DFT results

BiSbSTe2 (R3m), neutral Te interstitial, 35-atom cell, from the pure elements; PBE+D3(BJ); E_form 2.29 eV
AlGa2N3 (Cmc21), neutral point defect Vac(N) (site 2 of 3), 24-atom supercell, elemental reference states; DFT-PBEsol; E_form 4.12 eV
Pb2CrO5 (C2/m), neutral point defect Vac(O) (site 3 of 4), 32-atom supercell, elemental reference states; DFT-PBEsol (remark: doubtful: it relaxed to a cell whose proportions differ from the given one's by over 8%); E_form 3.30 eV
B11 CuTi, neutral point defect Vac(Ti), 32-atom supercell, Ti-rich conditions; DFT-PBEsol (remark: doubtful: it includes the strain energy of another functional's geometry); E_form 3.51 eV
Mg2SSe (I-4m2), neutral S vacancy, 32-atom cell, from the pure elements; DFT-PBE; E_form 4.30 eV
ordered In0.5Al1.5O3 (Cm), neutral point defect In(Al) (site 2 of 3), 30-atom supercell, elemental reference states; MACE-MPA-0 (machine-learned potential); E_form 3.67 eV
Sn2HfS4Se2, neutral point defect Vac(Se) (next to 3 Sn) in a sheet, 27-atom supercell, elemental reference states; vdW-DF-cx (remark: doubtful: it includes the strain energy of another functional's geometry); E_form 0.92 eV
tetragonal WSi2 (I4/mmm), neutral point defect H(i), -2.4% biaxial (001) strain, 27-atom supercell, W-rich conditions; revPBE (remark: doubtful: it includes the strain energy of another functional's geometry); E_form 1.85 eV
Pd (Fm-3m), neutral point defect O(i), 27-atom supercell, elemental reference states; DFT-PBEsol; E_form 1.48 eV
InScYN3 (I4mm), neutral point defect Vac(Sc), 30-atom supercell, elemental reference states; PET-OMat-S (machine-learned potential); E_form 8.13 eV
CdPbSeTe (R3m), neutral point defect Vac(Pb), +3% biaxial strain in the (0001) plane of the ordered structure, 28-atom supercell, referenced to the pure elements; DFT-PBE (remark: doubtful: it includes the strain energy of another functional's geometry); E_form 1.48 eV
SnSi6Ge7 (R3), neutral point defect Sn(Si) (site 1 of 2), 28-atom supercell, elemental reference states; DFT-PBEsol; E_form 0.22 eV
In2Ga2PAs3 (Pmm2), neutral As vacancy (site 1 of 3), 32-atom cell, from the pure elements; DFT-PBE; E_form 2.49 eV
Sn2Cu3Ag3 (Pmm2), neutral point defect Vac(Sn) (site 2 of 2), -0.75% biaxial strain in the (100) plane of the ordered structure, 32-atom supercell, referenced to the pure elements; DFT (LDA); E_form 1.52 eV
B4 ZnO, neutral point defect H(i), 36-atom supercell, O-rich conditions; DFT (LDA) (remark: doubtful: it includes the strain energy of another functional's geometry); E_form 0.62 eV
RuIr2Si6 (P-3m1), neutral Si vacancy (next to 1 Ir, 3 Ru and 6 Si), 36-atom cell, from the pure elements; PET-MAD-S 1.6 (machine-learned potential) (remark: doubtful: it relaxed to a cell whose proportions differ from the given one's by over 8%); E_form 1.23 eV